Formula  Case  Functional  Remark  Atomic charge of Hf from Bader analysis [e]  Total ligand charge by Bader partitioning [e]  Outward movement of the Hf atom [angstrom]  Bond length from the Hf atom to its nearest bonded surface atom [angstrom]  no. of Hf-surface bonds left
amorphous-phase HfOF₂  top Hf atom (originally bonded to 6 F) carrying 1 HCOO (the surface has 1 F fewer), A = 1.39 nm² per surface cell  r2SCAN+rVV10  one site of one small amorphous model  2.89  -0.71  0.07  1.98  4